DFT results

When rhombohedral Ag3LuTe3 (#148) is calculated with r2SCAN+rVV10, the formation energy is -0.58 eV/atom. When γ-TaON is calculated with r2SCAN meta-GGA, the formation energy is -2.14 eV/atom.